DFT results

Compound & Space group & Case & Theory & Remark & Mean electron effective mass [m_e] & experimental value \\
\hline
Y$_{3}$AlO$_{6}$ & Cm & -1.2% equibiaxial strain in (001) & GGA-PBEsol & - & 0.45 & - \\
K$_{2}$BiSbTe$_{4}$ & C2/m & - & GGA-PBEsol & - & 0.14 & - \\
InGa$_{2}$AlAs$_{4}$ & Cm & -1.5% uniaxial deformation along [001] & GGA-PBE & - & 0.05 & - \\
ordered Na$_{0.75}$Li$_{0.25}$I & P$\bar{4}$3m & - & PW91 & - & 0.35 & - \\
barium calcium tantalate (Ba$_{3}$CaTa$_{2}$O$_{9}$) & P6$_{3}$/mmc & - & GGA-PBEsol & - & 0.89 & - \\
zinc silicon nitride (ZnSiN$_{2}$) & R$\bar{3}$m & +3.6% shear, axes [0001] and [11$\bar{2}$0] & DFT-LDA & - & 0.38 & - \\
La$_{3}$AlO$_{6}$ & R$\bar{3}$ & - & SCAN & - & 1.70 & - \\
ZrGeSi$_{2}$O$_{8}$ & C2 & -3% equibiaxial strain in (100) & PW91 & - & 0.71 & - \\
Sc$_{5}$Ga$_{2}$N$_{7}$ & R$\bar{3}$m & +1.5% (0001) biaxial strain, out-of-plane dimension fixed & GGA-PBE & - & 0.40 & - \\
InAl$_{2}$P$_{3}$ & P3m1 & - & PBE+D3 & - & 0.35 & - \\
WMoS$_{3}$Se & P3m1 & +2% equibiaxial strain in (0001) & PBE+D3(BJ) & - & 0.43 & - \\
TiSi$_{3}$O$_{8}$ & C2/m & - & DFT-LDA & doubtful & 2.32 & - \\
Ba$_{3}$ZrTi$_{2}$O$_{9}$ & P4mm & - & RPBE & - & 0.67 & - \\
Bi$_{3}$Sb$_{3}$Se$_{2}$STe$_{6}$ & - & 2D slab, +1.5% in-plane uniaxial strain perpendicular to the shortest lattice vector & GGA-PBE & - & 0.10 & - \\
ottemannite tin sesquisulfide & - & +2.25% shear, axes [010] and [001] & rev-vdW-DF2 & doubtful & 0.79 & - \\
titanium dioxide-II & - & - & GGA-PBEsol & doubtful & 1.95 & TiO2 (anatase, I41/amd): electron mass 1 m_e (single crystal) \\